1. In2 Ru4 Ta3 (space group I4/mmm), (001) surface: r2SCAN surface energy 0.5 J/m²
2. CdNiPt3O8 (space group R-3m): r²SCAN+U mass density 8.76 g/cm3, formation energy with respect to competing phases 47 meV per atom